Simulation summary

DFT (r2SCAN) run on inverse perovskite LiBaH3 finished: calculated energy gap = 2.77 eV